Formula	System	Theory	Remark	Result
sulfur at the Σ3 (112)[1$\bar{1}$0] symmetric tilt grain boundary in fcc iridium	substituting on the most open Ir site, one solute atom per 0.72 nm²	r²SCAN	this method missed its lab check	segregation energy relative to a substitutional site in bulk Ir (negative = favorable segregation) -1.17 eV
chlorine at the coincidence-lattice interface of iridium (111) with the nitrogen-terminated (111) face of TiN	one solute atom per 1.02 nm², matched at 16:13 surface cells, rotated by 13.9°, TiN strained by 0.8% and 0.8%	r²SCAN	not checked against measurements; an idealized interface, with no sites tried inside the TiN	energy change on moving the solute from a substitutional site in bulk Ir to the most stable segregation site -3.97 eV
O at the coincidence interface of Ir(111) with N-terminated WC-type TaN(0001)	most stable interstitial site, one solute atom per 1.02 nm², matched at 16:13 surface cells, rotated by 13.9°, TaN strained by 2.7% and 2.7%	r²SCAN	not checked against measurements; an idealized interface, with no sites tried inside the TaN	segregation energy relative to a substitutional site in bulk Ir (negative = favorable segregation) -2.21 eV